Calculated properties

With r2SCAN+rVV10, we obtain for ordered ZrS$_{0.5}$Te$_{1.5}$ in Pm, No. 6 a mean radius of the first coordination shell around the zirconium site of 2.563 Å.

Calculations on monoclinic Al2Zr6PN in C2/m, No. 12 with r2SCAN meta-GGA yield a mean radius of the first coordination shell around the zirconium site of 2.375 Å.